With PBEsol, we obtain for Nb$_3$MoCo$_8$ [No. 8] a length of lattice vector a of 8.111 angstrom, a unit cell dimension b of 4.681 angstrom and a c of 8.115 angstrom.

Calculations on Zr7TaC4N4 [Pm] with r2SCAN yield a density of states within about 0.4 eV of the Fermi energy of 0.293 states/eV per atom.